Computed values

wurtzite CdS, interstitial Si atom ($\mathrm{Si_{i}}$) / HSE06 hybrid DFT (remark: a lower state may be missing; the guest may have taken a host atom's site; this method missed its lab check) / transition level above valence band (+4/+2) 0.91 eV / transition level below conduction band (+4/+2) 1.32 eV
zinc blende ZnSe, interstitial Cl atom ($\mathrm{Cl_{i}}$) / DD-RSH-CAM (remark: a lower state may be missing; this method missed its lab check) / transition level above valence band (+1/-1) 1.59 eV / transition level below conduction band (+1/-1) 1.49 eV
N on O's site in amorphous In-Ga-Zn oxide (In:Ga:Zn = 3:1:1), at an O site originally bonded to In at 2.03 Å, In at 2.06 Å, In at 2.09 Å / HSE06 hybrid DFT (remark: a learned potential made the glass; not checked against measurements, and a related check on crystals missed; one site in one model) / transition level above valence band (+1/-1) 1.95 eV
Sn_W in free-standing monolayer 2H-WS$_2$ / r2SCAN+rVV10 with spin–orbit coupling (remark: such values missed their lab check) / transition level above valence band (+1/0) -0.06 eV / transition level below conduction band (+1/0) 1.77 eV / transition level relative to the vacuum level (+1/0) -5.78 eV / transition level above valence band (0/-1) 0.88 eV / transition level below conduction band (0/-1) 0.84 eV / transition level relative to the vacuum level (0/-1) -4.85 eV
Ir on Pt's site beside a vacancy of S in free-standing monolayer 1T-PtS2 / HSE06 hybrid DFT (remark: such values missed their lab check) / transition level above valence band (+1/0) 0.43 eV / transition level below conduction band (+1/0) 2.26 eV / transition level relative to the vacuum level (+1/0) -6.59 eV / transition level above valence band (0/-1) 1.55 eV / transition level below conduction band (0/-1) 1.14 eV / transition level relative to the vacuum level (0/-1) -5.46 eV
LiNbO3-type TaLiO$_3$, interstitial Ru atom ($\mathrm{Ru_{i}}$) / DD-RSH-CAM (remark: a lower state may be missing; less sure for a partly filled d or f shell; an unsure finite-size correction; the carriers may be the host's own; a charge may not be stable; this method missed its lab check) / transition level above valence band (+6/+5) 0.72 eV / transition level below conduction band (+6/+5) 5.90 eV
diamond cubic Si (space group Fd$\bar{3}$m), vanadium on a lattice site, net magnetization 1 μB (q = 0), 2 μB (q = -1) / r2SCAN meta-GGA (remark: the spin is unsure; this method missed its lab check) / transition level above valence band (0/-1) 0.10 eV / transition level below conduction band (0/-1) 0.68 eV
GeSi$_3$ (space group P$\bar{4}$m2), Y-on-Si substitution ($\mathrm{Y_{Si}}$), chemically ordered alloy, 2g lattice site, coordination shell of 2 Si and 2 Ge with mean radius 2.38 Å / r2SCAN with HSE06 band edges (remark: a charge may not be stable; less sure for a partly filled d or f shell; this method missed its lab check) / transition level above valence band (+1/0) 0.35 eV / transition level below conduction band (+1/0) 0.58 eV / transition level above valence band (0/-1) 0.38 eV / transition level below conduction band (0/-1) 0.54 eV
HfO$_2$ (space group P4$_2$/nmc), interstitial Ti atom ($\mathrm{Ti_{i}}$) / HSE06 hybrid DFT (remark: a lower state may be missing; less sure for a partly filled d or f shell; the host's gap may be too narrow; this method missed its lab check) / transition level above valence band (+4/+3) 3.34 eV / transition level below conduction band (+4/+3) 2.98 eV / transition level above valence band (+3/+2) 3.72 eV / transition level below conduction band (+3/+2) 2.59 eV / transition level above valence band (+2/+1) 4.44 eV / transition level below conduction band (+2/+1) 1.87 eV
O at an interstitial site in a-Ga$_2$O$_3$, at the position where it settles into a peroxide moiety at charge 0, one O bridging Ga atoms at 1.88 and 2.08 Å, the other bridging Ga atoms at 1.88 and 2.01 Å / HSE06 hybrid DFT (remark: a learned potential made the glass; not checked against measurements, and a related check on crystals missed; one site in one model) / transition level above valence band (0/-2) 1.76 eV
m-ZrO$_2$, complex formed by a C-on-O substitution and a C-on-O substitution ($\mathrm{C_{O}}$–$\mathrm{C_{O}}$), global-minimum configuration found for each charge state / DD-r2SCAN (remark: its two charges lie on unlike sites or axes; not checked against measurements) / transition level above valence band (+1/0) 4.18 eV / pressure coefficient of the transition level's height above the valence band (+1/0) 46 meV/GPa / pressure coefficient of the transition level's depth below the conduction band (+1/0) -44 meV/GPa
C on Se's site beside a vacancy of Se across the layer in free-standing monolayer 2H-WSe$_2$ / HSE06 hybrid DFT (remark: such values missed their lab check) / transition level above valence band (+1/0) -0.23 eV / transition level below conduction band (+1/0) 2.30 eV / transition level relative to the vacuum level (+1/0) -5.70 eV / transition level above valence band (0/-1) 1.65 eV / transition level below conduction band (0/-1) 0.43 eV / transition level relative to the vacuum level (0/-1) -3.83 eV
4H-SiC (space group P63mc), Cl on C's site next to interstitial F, in its lowest form at each charge / DD-r2SCAN (remark: its two charges lie on unlike sites or axes; not checked against measurements) / transition level above valence band (+2/+1) 2.35 eV / pressure coefficient of the transition level's height above the valence band (+2/+1) 10 meV/GPa / pressure coefficient of the transition level's depth below the conduction band (+2/+1) -7 meV/GPa
zinc-blende AlP (space group F-43m), interstitial Ni / DD-RSH-CAM (remark: a lower state may be missing; less sure for a partly filled d or f shell; this method missed its lab check) / transition level above valence band (+2/+1) 0.71 eV / transition level below conduction band (+2/+1) 1.78 eV
interstitial Ti inside the layer in free-standing monolayer 1T-PtSe2 / r2SCAN+rVV10 (remark: such values missed their lab check) / transition level above valence band (+2/+1) -0.61 eV / transition level below conduction band (+2/+1) 2.19 eV / transition level relative to the vacuum level (+2/+1) -6.56 eV / transition level above valence band (+1/0) 0.31 eV / transition level below conduction band (+1/0) 1.26 eV / transition level relative to the vacuum level (+1/0) -5.64 eV
CdI2-type HfS$_2$, Cl-on-S substitution ($\mathrm{Cl_{S}}$) / r2SCAN+rVV10 with HSE06 band edges + a hydrogenic model with r2SCAN's band mass (remark: this method missed its lab check) / transition level above valence band (+1/0) 1.83 eV / transition level below conduction band (+1/0) 0.02 eV
Cl adsorbed on free-standing single-layer 2H-MoS$_2$ / HSE06 hybrid DFT (remark: such values missed their lab check) / transition level above valence band (+1/0) 0.55 eV / transition level below conduction band (+1/0) 1.67 eV / transition level relative to the vacuum level (+1/0) -5.83 eV / transition level above valence band (0/-1) 1.49 eV / transition level below conduction band (0/-1) 0.73 eV / transition level relative to the vacuum level (0/-1) -4.88 eV
Si2N2O (space group Cmc21), Sn on Si's site, net spin 1 μB at charge -1 and 0 μB at charge -2 / HSE06 hybrid DFT (remark: one charge is never the lowest (negative U)) / transition level above valence band (-1/-2) 4.41 eV / transition level below conduction band (-1/-2) 2.18 eV
zinc-blende GaAs (space group F-43m), interstitial Mg / DD-RSH-CAM (remark: a lower state may be missing; spin-orbit coupling matters here, and is left out; a less sure level; may be too deep; this method missed its lab check) / transition level above valence band (+2/+1) 1.48 eV / transition level below conduction band (+2/+1) 0.09 eV
2H-AlN, N on the Al site ($\mathrm{N_{Al}}$), net magnetization 1 μB (q = +1), 0 μB (q = 0) / HSE06 hybrid DFT / transition level above valence band (+1/0) 2.24 eV / transition level below conduction band (+1/0) 3.36 eV
wurtzite GaN (space group P63mc), Sc on Ga's site next to interstitial H, net spin 1 μB at charge 0 and 0 μB at charge -1 / HISS (remark: one charge is never the lowest (negative U); the pair isn't bound at some charges; this method missed its lab check) / transition level above valence band (0/-1) 1.90 eV / transition level below conduction band (0/-1) 2.16 eV
beta-Si3N4 (space group P63/m), Fe on Si's site, net spin 4 μB at charge 0 and 5 μB at charge -1 / HISS (remark: the spin is unsure; may be a broken-symmetry spin state; this method missed its lab check) / transition level above valence band (0/-1) 1.14 eV / transition level below conduction band (0/-1) 5.48 eV
YAG (Al$_5$Y$_3$O$_{12}$), interstitial Cl atom ($\mathrm{Cl_{i}}$) / r2SCAN with HSE06 band edges + a polaron self-interaction correction (remark: a lower state may be missing; a charge may not be stable; the host's gap may be too narrow; the guest may have taken a host atom's site) / transition level above valence band (0/-1) 3.06 eV / transition level below conduction band (0/-1) 3.19 eV
HfZrO4 (space group Cmmm), Er on Zr's site / DD-RSH-CAM (remark: a lower state may be missing; this method missed its lab check; 4f levels left out) / transition level above valence band (0/-1) 1.30 eV / transition level below conduction band (0/-1) 5.15 eV
BiSbTe$_3$ (space group P2/m), Ta-on-Bi substitution ($\mathrm{Ta_{Bi}}$), alloy with ordered site occupancies / G0W0 from r2SCAN + r2SCAN+rVV10 relaxation energies (remark: an unsure finite-size correction; spin-orbit coupling matters here, and is left out; less sure for a partly filled d or f shell; a charge may not be stable; not converged with the cell's size; not checked against measurements) / transition level above valence band (+2/+1) 0.52 eV
tetragonal TiBaO$_3$, S-on-O substitution ($\mathrm{S_{O}}$), at the 1b Wyckoff position with 2 Ti nearest neighbours, average distance 2.05 Å / r2SCAN with HSE06 band edges (remark: the perfect host is probably unstable at 0 K; the host's gap is unsure) / transition level above valence band (+3/+2) 0.68 eV / transition level below conduction band (+3/+2) 2.62 eV / transition level above valence band (+2/0) 1.26 eV / transition level below conduction band (+2/0) 2.04 eV
amorphous SiOₓ (x = 1.5) containing one interstitial Ga atom, mean over the most stable site of each cell / HSE06 on r2SCAN geometries (remark: not checked against measurements; the glass is a bond-switching model; a charge between them is left out, as it didn't stay on the guest; inside a band) / transition level above valence band (+3/+1) -0.51 eV
C on B's site beside P on N's site in free-standing monolayer h-BN / r2SCAN+rVV10 with spin–orbit coupling (remark: such values missed their lab check) / transition level above valence band (+1/0) 1.95 eV / transition level relative to the vacuum level (+1/0) -4.09 eV / transition level above valence band (0/-1) 5.00 eV / transition level relative to the vacuum level (0/-1) -1.04 eV
Al7BN8 (space group Cm), interstitial Cl, an ordered alloy / HSE06 hybrid DFT (remark: a lower state may be missing; the host's gap may be too narrow; the guest may have taken a host atom's site; this method missed its lab check) / transition level above valence band (+3/+2) 0.49 eV / transition level below conduction band (+3/+2) 4.57 eV / transition level above valence band (+2/+1) 1.32 eV / transition level below conduction band (+2/+1) 3.73 eV / transition level above valence band (+1/-1) 2.89 eV / transition level below conduction band (+1/-1) 2.16 eV
GaInZnO$_4$ (space group R3m), interstitial Cr atom ($\mathrm{Cr_{i}}$) / DD-RSH-CAM (remark: a lower state may be missing; less sure for a partly filled d or f shell; the host's gap may be too wide; this method missed its lab check) / transition level above valence band (+3/+2) 3.52 eV / transition level below conduction band (+3/+2) 0.95 eV
amorphous indium gallium zinc oxide (In:Ga:Zn = 2:1:1 in atomic ratio) with interstitial oxygen, site forming a peroxide O–O dimer in charge state 0, first O bound to In (2.12 Å) and In (2.22 Å), second to Zn (2.01 Å) and In (2.16 Å) / r2SCAN meta-GGA (remark: a learned potential made the glass; not checked against measurements, and a related check on crystals missed; one site in one model) / transition level above valence band (0/-2) 1.03 eV
alpha-quartz GeO2 (space group P3121), W on Ge's site / G0W0 from r2SCAN + r2SCAN relaxation energies (remark: spin-orbit coupling matters here, and is left out; less sure for a partly filled d or f shell; the host's gap may be too narrow; not converged with the cell's size; not checked against measurements) / transition level above valence band (+2/+1) 3.92 eV